First-principles data

KFeF6 (space group R-3) by DFT (r2SCAN) => Hill-averaged shear modulus G_H 12.69 GPa, Young's modulus (Voigt–Reuss–Hill average) 32.15 GPa, elastic stiffness constant C11 44.35 GPa, elastic stiffness constant C12 14.06 GPa, elastic stiffness constant C13 9.53 GPa, elastic stiffness constant C33 51.86 GPa
Ag3Cd2AsO6 (space group C2/m), shear strain of +2.4% between the [010] and [100] directions by DFT (r2SCAN) => energy difference ΔE with respect to the unstrained lattice 0.999 meV/atom, shear stress 0.949 GPa
Ni7Sn (space group P-6m2), biaxially strained by -2.4% in the (0001) plane by DFT (r2SCAN) => V/N 11.3 Å^3/atom
MgCd4Zn3S8 (space group P3m1), +1.6% uniaxial deformation along [0001] by DFT-PBEsol => average electron effective mass 0.15 mₑ
Al2Se3 (space group Pna21) by DFT-PBEsol => orientationally averaged effective hole mass (harmonic average) 0.314 mₑ
Fe7Co5PtNi (space group P4mm) by DFT-PBEsol => crystallographic density D_x 9.844 g cm⁻³, ⟨d_NN⟩ 2.433 Å, a 2.734 Å, cell parameter along the c axis 21.19 Å, Pt-site bond length averaged over the 12 nearest neighbours 2.682 Å
CCl3F3Si (space group C2/m) by HSE06+D3 (remark: without LO-TO splitting) => maximum zone-center phonon frequency (no LO-TO splitting) 1217 cm-1
Hg3ZnS2Te2 (space group P3m1), biaxially strained by -2.4% in the (0001) plane by DFT (LDA) => energy difference ΔE with respect to the unstrained lattice 10.07 meV/atom, half-trace of the in-plane stress tensor (compression negative) -2.352 GPa
Ba2AgLiTe2F2 (space group P-4m2) by GLLB-SC => computed E_gap 3.50 eV
Pb4Al6O12Te (space group I-43m) by hybrid DFT (HSE06) => crystallographic density D_x 5.216 g cm⁻³, ⟨d_NN⟩ 1.946 Å, a 9.414 Å, Pb-site bond length averaged over the 3 nearest neighbours 2.501 Å
beta-Y2NCl3 (space group C2/m) by hybrid DFT (HSE06) => computed E_gap 3.11 eV
Hf2TaV3C4 (space group P-3m1) by DFT-PBEsol (remark: without LO-TO splitting) => maximum zone-center phonon frequency (no LO-TO splitting) 668 cm-1
Ta3Mo4 (space group R3m) by r2SCAN-L => N(E) within ~0.2 eV of E_F 0.531 states/eV per atom
SrCaIn2Al2Te8 (space group P422) by DFT-PBEsol => formation energy per atom -0.74 eV atom⁻¹
VNiSi (space group Pnma) by hybrid DFT (HSE06) => computed E_gap 0.00 eV
TiBi2FeO6 (space group R-3) by PET-OMat-S (machine-learned potential) => lowest zone-center optical phonon frequency (negative if imaginary) 78.81 cm-1